First-principles data

Task: estimate the PBEsol ΔSCF on r2SCAN+rVV10 geometries result for a surface Al atom (bonded to 3 O, and to C of the adsorbate; 0.3 Å above the adsorbate-free surface's top heavy atom) beside intact adsorbed CF2 on bare α-Al2O3(0001) (coverage 0.73 per nm²) (remark: its lab check passed, but had no case like this; at best metastable, as a reacted form is lower).
Answer: aluminum 2p3/2 core-electron binding energy shift (ΔCEBE) from the same level in the substrate 0.07 eV